Calculated properties

a regular C-C bond with added H and OH near the interface of SiO2 on the polar faces of 4H-SiC (model 4) (1.1 Å inside 4H-SiC from interface 1, SiO2/4H-SiC on the (0001) Si face) was studied in TASK (remark: one site in one model; shallow levels aren't counted; a lower structure may be missing; the passivant doesn't stay bonded at the defect; the defect moves or rebonds away from this site; a nearby site is lower; a lower state of another sort isn't counted; its depth differs with its charge), where its most stable defect charge state at the valence-band edge of 4H-SiC equals 2 e and its stable charge state at the CBM of 4H-SiC equals -2 e.